* SiO₂ on strained Si₀.₇₅Ge₀.₂₅(110) lattice-matched in plane to Si, model's 19 Si atoms bonded to four Si in the Si0.75Ge0.25 in a stack: PBEsol on HSE06 geometries (remark: atoms' shifts narrowly missed their lab check; one small model of the interface; the frozen core made Si's shifts 12% too large in test molecules) mean initial-state ΔBE(Si 2p) relative to the Si₀.₇₅Ge₀.₂₅ interior average -0.08 eV, lower end of the range of initial-state Si 2p binding energy shifts from the average line inside the Si₀.₇₅Ge₀.₂₅ -0.36 eV, maximum initial-state Si 2p binding energy shift relative to the average line inside the Si₀.₇₅Ge₀.₂₅ 0.11 eV
* SiO₂ on (11̄00) 4H-SiC, model's 2 Si atoms bonded to three C and one H in the 4H-SiC in a stack: PBEsol on HSE06 geometries (remark: atoms' shifts narrowly missed their lab check; one small model of the interface; the frozen core made Si's shifts 12% too large in test molecules) mean initial-state Si 2p binding-energy shift (relative to the mean line inside the 4H-SiC) -0.43 eV, lowest initial-state Si 2p binding-energy shift (relative to the mean line inside the 4H-SiC) -0.54 eV, highest initial-state Si 2p binding-energy shift (relative to the mean line inside the 4H-SiC) -0.33 eV
* HfO2 on Si(001), model's 88 Si atoms bonded to four Si in the Si in a stack: PBEsol on HSE06 geometries (remark: atoms' shifts narrowly missed their lab check; one small model of the interface; the frozen core made Si's shifts 12% too large in test molecules) mean Si 2p chemical shift (initial state) from the average binding energy in the bulk-like Si region -0.04 eV, lowest value of the initial-state Si 2p core-level shift (CLS) with the mean line inside the Si taken as zero -0.61 eV, highest Si 2p core-level binding-energy shift without final-state effects, measured from the mean line inside the silicon 0.27 eV
* Al₂O₃/SiO₂ bilayer on (001) silicon, model's 11 Si atoms bonded to four O in the amorphous SiO2 on the channel's upper face in a stack: PBEsol on HSE06 geometries (remark: atoms' shifts narrowly missed their lab check; one small model of the interface; the frozen core made Si's shifts 12% too large in test molecules; includes this model's interface dipole) mean Si 2p chemical shift (initial state) from the average binding energy in the bulk-like Si region 1.61 eV, lowest value of the initial-state Si 2p core-level shift (CLS) with the mean line inside the Si taken as zero 1.08 eV, highest Si 2p core-level binding-energy shift without final-state effects, measured from the mean line inside the silicon 2.14 eV
* Hf₀.₅Zr₀.₅O₂/SiO₂ bilayer on (001) silicon, model's 13 Si atoms bonded to four O in the amorphous SiO2 on the channel's lower face in a stack: PBEsol on HSE06 geometries (remark: atoms' shifts narrowly missed their lab check; one small model of the interface; the frozen core made Si's shifts 12% too large in test molecules; includes this model's interface dipole) mean Si 2p chemical shift (initial state) from the average binding energy in the bulk-like Si region 1.55 eV, lowest value of the initial-state Si 2p core-level shift (CLS) with the mean line inside the Si taken as zero 0.78 eV, highest Si 2p core-level binding-energy shift without final-state effects, measured from the mean line inside the silicon 2.34 eV
* HfO₂/SiO₂ on (001) Si₀.₅Ge₀.₅ coherently strained to silicon, model's 10 Si atoms bonded to two Ge and two Si in the Si0.5Ge0.5 in a stack: PBEsol on HSE06 geometries (remark: atoms' shifts narrowly missed their lab check; one small model of the interface; the alloy is an ordered stand-in; the frozen core made Si's shifts 12% too large in test molecules) mean initial-state ΔBE(Si 2p) relative to the Si₀.₅Ge₀.₅ interior average -0.03 eV, lower end of the range of initial-state Si 2p binding energy shifts from the average line inside the Si₀.₅Ge₀.₅ -0.34 eV, maximum initial-state Si 2p binding energy shift relative to the average line inside the Si₀.₅Ge₀.₅ 0.13 eV
* SiO2 on relaxed Si0.25Ge0.75(001), model's 18 Si atoms bonded to three Ge and one Si in the Si0.25Ge0.75 in a stack: PBEsol on HSE06 geometries (remark: atoms' shifts narrowly missed their lab check; one small model of the interface; the alloy is an ordered stand-in; the frozen core made Si's shifts 12% too large in test molecules) mean initial-state ΔBE(Si 2p) relative to the Si₀.₂₅Ge₀.₇₅ interior average -0.02 eV, lower end of the range of initial-state Si 2p binding energy shifts from the average line inside the Si₀.₂₅Ge₀.₇₅ -0.20 eV, maximum initial-state Si 2p binding energy shift relative to the average line inside the Si₀.₂₅Ge₀.₇₅ 0.08 eV
* HfO₂/SiO₂ on (001) Si₀.₇₅Ge₀.₂₅ coherently strained to silicon, model's 13 Si atoms bonded to four O in the amorphous SiO2 on the channel's lower face in a stack: PBEsol on HSE06 geometries (remark: atoms' shifts narrowly missed their lab check; one small model of the interface; the alloy is an ordered stand-in; the frozen core made Si's shifts 12% too large in test molecules; includes this model's interface dipole) mean initial-state ΔBE(Si 2p) relative to the Si₀.₇₅Ge₀.₂₅ interior average 1.54 eV, lower end of the range of initial-state Si 2p binding energy shifts from the average line inside the Si₀.₇₅Ge₀.₂₅ 0.72 eV, maximum initial-state Si 2p binding energy shift relative to the average line inside the Si₀.₇₅Ge₀.₂₅ 2.31 eV